DFT results

| Crystal | Symmetry | System | Method | Remark | Principal ¹¹⁹Sn hyperfine value (smallest in size) [MHz] | Principal ¹¹⁹Sn hyperfine value (middle in size) [MHz] | Principal ¹¹⁹Sn hyperfine value (largest in size) [MHz] |
|---|---|---|---|---|---|---|---|
| rutile SnO2 | P42/mnm | Al on Sn's site, charge +1, spin 1, about C1 symmetry, nucleus: Sn with 6 O at 2.06 to 2.11 Å, 3.64 Å from the atom with the most spin, mean of 2 alike | HSE | the isotropic part lacks core polarization | 12.1 | 12.7 | 13.3 |